crystal	symmetry	system	theory	remark	result	experiment
IrPtSn4	P4/mmm	-	PET-MAD-S 1.6 (machine-learned potential)	without LO-TO splitting	highest zone-center phonon 175 cm-1	-
Rh2PtSn	P4/mmm	-	r2SCAN	-	density of states within about 0.4 eV of the Fermi level 0.764 states/eV per atom	-
BiRhBr<sub>6</sub>	C2, No. 5	isolated sheet, 1 monolayer	r²SCAN+D3(BJ)	-	electron affinity 4.8 eV	-
Pb<sub>7</sub>GaSn	P312, No. 149	-	r2SCAN	-	formation energy 0.0 eV/atom	-
Li<sub>2</sub>VGeO<sub>5</sub>	P4/nmm, No. 129	Sn at the Ge position, 1-in-4 replacement	HSE06	doubtful	calculated widest gap near the Fermi level 3.325 eV	-
V2NiSi2	C2/m	-	PET-OMat-S (machine-learned potential)	-	shear modulus (Hill average) 59.83 GPa; Young's modulus (Hill average) 161.6 GPa; Poisson's ratio (Hill average) 0.351; longitudinal speed of sound in a polycrystal 6.800 km/s; transverse speed of sound in a polycrystal 3.260 km/s; elastic Debye temperature 466.7 K	-
MoPdSe<sub>4</sub>	P2<sub>1</sub>/c, No. 14	-	HSE06	doubtful: a missing or small moment may come from starting with too little spin, or none	density of states within about 0.4 eV of the Fermi level 0.434 states/eV per atom	-
FeCo<sub>3</sub>Ni<sub>2</sub>	C2/m, No. 12	-	PBEsol	-	bulk modulus 230 GPa	-
Ti<sub>10</sub>Ga<sub>6</sub>C	P-31m, No. 162	-	HSE06	-	elastic constant C33 222.1 GPa; elastic constant C44 93.18 GPa; Poisson's ratio (Hill average) 0.235	-
HfNb<sub>2</sub>P	Cmcm, No. 63	-	r²SCAN+SOC	-	density of states within about 0.2 eV of the Fermi level 0.402 states/eV per atom	-
Zr<sub>4</sub>InGe	P4/mcc, No. 124	neutral antisite In on the Zr sublattice, supercell of 24 atoms	TM	-	density of states within about 0.4 eV of the Fermi level 0.814 states/eV per atom	-
HfFe2Ni3	Imm2	-	PBEsol	-	magnetic moment 0.9 μB/atom	-
Sb2Se2Te	R-3m	-	r²SCAN+D3(BJ)	-	lattice constant a 4.113 Å; lattice constant c 29.74 Å	a = 4.105 Å (tetradymite type)
YCuSe<sub>2</sub>	P3m1, No. 156	(11-20) surface plane, 4.0 Å slab	N12-SX	-	electron affinity 2.7 eV	-
Ta<sub>2</sub>MoFe	Fm-3m, No. 225	(110) surface plane, 6.6 Å slab	MGGAC	doubtful	work function 4.8 eV	-
PbCl2-type CaF<sub>2</sub>	-	-	HISS	-	calculated widest gap near the Fermi level 11.18 eV; calculated gap between filled and empty levels 11.18 eV	CaF2 (Fm-3m): band gap 12.5 eV